Calculated properties

Crystal, Case, Method, Remark, Thermochemical threshold Eth(0 K) [eV]
gas-phase dissociative electron attachment e⁻ + SiH3(NsBu2) → SiH3 + NsBu2⁻, -, r2SCAN-D4//ωB97X-D3(BJ), not checked against measurements, 2.57
dissociative electron attachment to gas-phase AlI producing Al⁻ and I, -, r2SCAN-D4//ωB97X-D3(BJ), not checked against measurements, 3.07
gas-phase electron-impact dissociative ionization CH₂FCl + e⁻ → F⁺ + CH₂Cl + 2e⁻, -, ωB97M-V//ωB97X-D3(BJ), -, 22.12
gas-phase electron-impact dissociative ionization e + W(CO)₃(PH₃) → W(CO)₂(PH₃)⁺ + CO + 2e, -, ωB97M-V//ωB97X-D3(BJ), not checked against measurements; far from the other functionals; a ground state's spin is unsure, 9.12
gas-phase dissociative ionization e⁻ + HfF4(PMe3) → HfF4⁺ + PMe3 + 2 e⁻, -, B2GP-PLYP-D3(BJ)//ωB97X-D3(BJ), not checked against measurements, 15.28
gas-phase dissociative ionization e⁻ + GaMe2(PH3) → GaMe(PH3)⁺ + CH3 + 2 e⁻, -, CCSD(T)//ωB97X-D3(BJ), not checked against measurements, 8.58
gas-phase ion-pair formation e⁻ + ZrCpH2 → ZrCpH⁺ + H⁻ + e⁻, -, ωB97M-V//ωB97X-D3(BJ), not checked against measurements, 8.21
gas-phase ion-pair formation e⁻ + HfCl2(OiPr) → HfCl2⁻ + OiPr⁺ (rearranged) + e⁻, -, ωB97M-V//ωB97X-D3(BJ), not checked against measurements, 9.49
gas-phase dissociative ionization e⁻ + Si(nPr)(OMe)3 → Si(nPr)(OMe)2⁺ + OCH3 + 2 e⁻, -, ωB97M-V//ωB97X-D3(BJ), not checked against measurements, 10.89
dissociative attachment process e + NbH₅ → H⁻ + NbH₄ in the gas phase, -, ωB97M-V//ωB97X-D3(BJ), not checked against measurements, 1.56
the gas-phase ion-pair formation e⁻ + TaS2 → TaS⁺ + S⁻ + e⁻, -, ωB97M-V//ωB97X-D3(BJ), not checked against measurements; a ground state's spin is unsure, 10.57
electron-induced dipolar dissociation of gaseous SeBr₄ into Br⁻ and SeBr₃⁺, -, B2GP-PLYP-D3(BJ)//ωB97X-D3(BJ), not checked against measurements, 5.88
the gas-phase dissociative electron attachment e⁻ + Rh(C5Me5)(cod) → Rh(C5Me5)⁻ + cod, "cod: 1,5-cyclooctadiene", B2GP-PLYP-D3(BJ)//ωB97X-D3(BJ), not checked against measurements, 3.88
electron-induced dipolar dissociation of gaseous TaCl₄(NC₄H₈) into Cl⁻ and TaCl₃(NC₄H₈)⁺, ligand: pyrrolidino, ωB97M-V//ωB97X-D3(BJ), not checked against measurements, 6.58
dissociative attachment process e + BiOCl → O⁻ + BiCl in the gas phase, -, r2SCAN-D4//ωB97X-D3(BJ), not checked against measurements, 2.00
electron-induced dipolar dissociation of gaseous BH₂I into H⁻ and BHI⁺, -, B2GP-PLYP-D3(BJ)//ωB97X-D3(BJ), not checked against measurements, 11.06
the gas-phase dissociative electron attachment e⁻ + SnHMe → SnMe + H⁻, -, B2GP-PLYP-D3(BJ)//ωB97X-D3(BJ), not checked against measurements, 1.99
gas-phase dissociative electron attachment e⁻ + VO(OMe)2 → V(OMe)2⁻ + O, -, B2GP-PLYP-D3(BJ)//ωB97X-D3(BJ), not checked against measurements; spin-contaminated, 6.19
gas-phase dissociative ionization e⁻ + Nb(NEt2)3 → Nb(NEt2)2 + NEt2⁺ (rearranged) + 2 e⁻, -, PBE0-D3(BJ)//ωB97X-D3(BJ), not checked against measurements, 8.28
the gas-phase dissociative electron attachment e⁻ + CuMe2 → CuMe⁻ + CH3, -, B2GP-PLYP-D3(BJ)//ωB97X-D3(BJ), not checked against measurements; the double hybrid and the other functionals disagree, 0.07
the gas-phase dissociative electron attachment e⁻ + RuHF → RuF⁻ + H, -, PBE0-D3(BJ)//ωB97X-D3(BJ), not checked against measurements; a ground state's spin is unsure, 1.42
the gas-phase dissociative ionization e⁻ + SiCl(OSiH3) → SiCl + SiH3O⁺ (rearranged) + 2 e⁻, -, B2GP-PLYP-D3(BJ)//ωB97X-D3(BJ), not checked against measurements, 11.63
gas-phase electron-impact dissociative ionization GaH₃(PH₃) + e⁻ → H⁺ + GaH₂(PH₃) + 2e⁻, -, PBE0-D3(BJ)//ωB97X-D3(BJ), not checked against measurements, 16.91
gas-phase dissociative ionization e⁻ + BMe2(AsH3) → BMe2⁺ + AsH3 + 2 e⁻, -, ωB97M-V//ωB97X-D3(BJ), not checked against measurements; the neutral has a lower form, 6.29
the gas-phase dissociative electron attachment e⁻ + HfOF → HfO⁻ + F, -, B2GP-PLYP-D3(BJ)//ωB97X-D3(BJ), not checked against measurements, 5.32
the gas-phase ion-pair formation e⁻ + CMe4 → CH2tBu⁺ (rearranged) + H⁻ + e⁻, parent molecule: neopentane, PBE0-D3(BJ)//ωB97X-D3(BJ), not checked against measurements, 10.03
gas-phase dissociative electron attachment e⁻ + C3H8 → iPr + H⁻, parent molecule: propane, B2GP-PLYP-D3(BJ)//ωB97X-D3(BJ), not checked against measurements, 3.55
gas-phase electron-impact dissociative ionization MoOS₂ + e⁻ → S⁺ + MoOS + 2e⁻, -, PBE0-D3(BJ)//ωB97X-D3(BJ), not checked against measurements, 14.51
gas-phase dissociative electron attachment e⁻ + P(NMe2)3 → P(NMe2)2⁻ + NMe2, -, B2GP-PLYP-D3(BJ)//ωB97X-D3(BJ), not checked against measurements, 2.39
gas-phase ion-pair formation e⁻ + Bi(OMe)3 → Bi(OMe)2⁻ + OCH3⁺ (rearranged) + e⁻, -, CCSD(T)//ωB97X-D3(BJ), not checked against measurements, 8.48
gas-phase ion-pair formation e⁻ + HfCl3(StBu) → HfCl3⁻ + StBu⁺ (rearranged) + e⁻, -, r2SCAN-D4//ωB97X-D3(BJ), not checked against measurements, 9.04
gas-phase dissociative ionization e⁻ + ZnPh → Zn⁺ + Ph + 2 e⁻, -, CCSD(T)//ωB97X-D3(BJ), not checked against measurements, 10.58